Calculated properties

1. barium lead hafnium oxide BaPbHf2O6 (Amm2), Pb-site In, 1 in 4: HSE06 calculated largest eigenvalue gap in the neighborhood of the Fermi level 1.710 eV, calculated HOMO-LUMO energy gap ΔEHL 1.576 eV, net spin magnetization integrated over the cell 1 μB, maximum atom-resolved spin moment 0.237 μB
2. hafnium zirconium niobium nitride HfZr2NbN4 (P4/mmm), Zr-site Ti, 1 in 8: HSE06 ΔE_sub 0.24 eV
3. barium strontium tin oxide BaSr3Sn2O8 (Amm2): SevenNet-0 (machine-learned potential) E_form -2.40 eV atom⁻¹
4. ordered CdSe0.5Te0.5 (P3m1), neutral Cd-on-Te antisite defect, 36-atom cell: HSE06 calculated largest eigenvalue gap in the neighborhood of the Fermi level 0.979 eV, calculated HOMO-LUMO energy gap ΔEHL 0.292 eV
5. La3Pd2Sn4 intermetallic (C2/m), (010) surface plane, 7.0 Å film: r2SCAN+SOC calculated band-gap energy 0.00 eV
6. chromium zirconium tantalum carbide CrZrTaC3 (Imm2): HSE06 (remark: doubtful: it includes the strain energy of another functional's geometry) E_form -0.49 eV atom⁻¹
7. Sc4TiIn5 intermetallic (P4/mmm), (110) surface plane, 8.8 Å film: HISS (remark: doubtful: it includes the strain energy of another functional's geometry) surface energy 1.13 J m-2
8. zirconium niobium nickel phosphide ZrNbNiP (P21/m), (010) surface plane, 8.9 Å film: LDA work function Φ 4.06 eV
9. ZrTiN (Pmn21), C substituting for N, 1 in 8: MACE-MPA-0 (machine-learned potential) ΔE_sub 1.72 eV
10. zinc aluminum tin oxide ZnAl2SnO6 (R3), neutral Zn-on-Al antisite defect (site 2 of 2), 40-atom cell, from the pure elements: MACE-MPA-0 (machine-learned potential) defect formation enthalpy ΔHf 4.89 eV
11. PtPd6Au2 intermetallic (C2/m), (100) surface plane, 12.5 Å film: r2SCAN average nearest-neighbour interatomic distance 2.729 Å, slab thickness between the outermost nuclei 11.26 Å, smallest interatomic separation 2.677 Å
12. MnFe2Ni3 (Amm2), (110) surface, 6.1 Å film: MEAM (force field) surface energy 2.12 J m-2